Calculated properties

- AlNaAsH [P63mc], at a pressure of 3 GPa: PBEsol cell volume per atom 17.1 Å³ per atom